monoclinic Sn3Rh4Sb [Pm, no. 6] by r2SCAN meta-GGA -> single-crystal elastic constant C44 51.1 GPa, single-crystal elastic constant C55 80.1 GPa, single-crystal elastic constant C66 99.5 GPa, single-crystal elastic constant C15 -0.6 GPa, single-crystal elastic constant C25 -2.9 GPa, single-crystal elastic constant C35 1.5 GPa
Ba3In2(AsO4)4 [P21/c] by r2SCAN meta-GGA -> hole effective mass along the b axis 3.8 m_e, hole mass 5° off the a-axis 9.9 m_e, effective mass of holes at 5° to the ab-plane normal 27 m_e
rhombohedral GaY2Se [R-3m, no. 166] by r2SCAN meta-GGA -> imaginary part of the interband dielectric function at 0.5 eV 11, imaginary part of the interband dielectric function at 0.75 eV 18, imaginary part of the interband dielectric function at 1 eV 22, imaginary part of the interband dielectric function at 1.25 eV 21, imaginary part of the interband dielectric function at 1.5 eV 18, imaginary part of the interband dielectric function at 2 eV 10
tetragonal Bi2PdLa [P4/nmm, no. 129] by r2SCAN+rVV10 -> ω_p 4.04 eV, RMS Fermi velocity 5.17 ×10⁵ m/s, ρλ 17.6 ×10⁻¹⁶ Ω m², lowest plasma frequency ω_p 2.52 eV, max. plasma freq. 4.61 eV, figure of merit ρλ along the optimal transport axis 13.7 ×10⁻¹⁶ Ω m²
tetragonal Zn4CuPd5 [P4/mmm, no. 123] by r2SCAN meta-GGA -> reflectivity (450 nm) 51 %, reflectivity (550 nm) 56 %, reflectivity (633 nm) 64 %, reflectivity (650 nm) 65 %
monoclinic Al2GaScO6 [C2/c, no. 15] by r2SCAN meta-GGA -> occupation n_3d per Sc atom 1.1, DOS-weighted average of E − E_VBM over occupied Sc 3d states -2.87 eV, occupation n_4s per Ga atom 0.5, DOS-weighted average of E − E_VBM over occupied Ga 4s states -5.95 eV, occupation n_4p per Ga atom 0.7, DOS-weighted average of E − E_VBM over occupied Ga 4p states -3.83 eV
orthorhombic Pd5Te [Cmmm, no. 65] by r2SCAN meta-GGA -> unscreened Drude plasma energy 4.01 eV, minimum unscreened plasma energy over polarizations 3.41 eV, −ε_1/ε_2 at 633 nm 0.40, α_s (opaque sample) 34 %, light transmittance τ_v of a 10 nm layer 22 %, width of the hyperbolic frequency range 0.00 eV
monoclinic OsRhLi4O6 [C2, no. 5] by r2SCAN meta-GGA -> hole effective mass along the b axis 9.5 m_e, hole mass 8° off the bc-plane normal 12 m_e, hole eff. mass (8° from c) 28 m_e
tetragonal Co3P2 [P-4m2, no. 115] by r2SCAN meta-GGA -> imaginary part of the interband dielectric function at 0.5 eV 52, imaginary part of the interband dielectric function at 0.75 eV 25, imaginary part of the interband dielectric function at 1 eV 21, imaginary part of the interband dielectric function at 1.25 eV 19, imaginary part of the interband dielectric function at 1.5 eV 25, imaginary part of the interband dielectric function at 2 eV 27
tetragonal AgPt9Ta2 [P4/mmm, no. 123] by r2SCAN meta-GGA -> imaginary part of the interband dielectric function at 3 eV 23, imaginary part of the interband dielectric function at 5 eV 7.8
triclinic CuLi6B4O10 [P-1, no. 2] by r2SCAN+U -> mean Li Bader volume 3.1 Å3, mean Cu Bader volume 10.4 Å3, mean B Bader volume 1.5 Å3, mean O Bader volume 16.1 Å3
Sc3Ni2RhSn3 [P-62m] by r2SCAN meta-GGA -> average interband dielectric loss factor ε″ over the 800–2500 nm band 14